Simulation summary

According to r2SCAN-D4//ωB97X-D3(BJ), the reactant complex of the gas-phase abstraction Ru(chd)(CO)3 + F → Ru(cyclo[CH2CHCHCHCHCH])(CO)3 + HF (doublet; chd: 1,3-cyclohexadiene) (remark: not checked against measurements) has an enthalpy relative to the separated reactants at 298 K of -244.1 kJ mol⁻¹.